When the reaction C6H9* + H2O → BuCCH + OH* at a full inhibitor layer of 1-hexyne (bound by BuCCH → C6H9* + ½ H2; 5.4 per nm²) on bare W(110) (1.48 nm² cell, gas at 10 Pa) is calculated with transition-state theory on r2SCAN+rVV10 (remark: this method missed its lab check on layers' densities and losses; with estimated vibrations), the base-10 logarithm of the Arrhenius A factor for reaction from the adsorbed precursor state in s⁻¹ at 250 °C is 10.9 and the decadic logarithm of the rate coefficient in s⁻¹ for reaction out of the adsorbed state at 250 °C is 8.2.